First-principles data

tetragonal Nb4Mo7Au6Si20 in I4/mmm
functional: DFT-r2SCAN
formation energy: -0.37 eV/atom

MgRh2S4 in Fd-3m
functional: r²SCAN+rVV10
formation energy: -0.89 eV/atom

rhombohedral CaGa2O(BO3)2 in R-3c
functional: DFT-r2SCAN
formation energy: -2.54 eV/atom

tetragonal Ir4Be3Zn2 in I4/mmm
functional: DFT-r2SCAN
formation energy: -0.43 eV/atom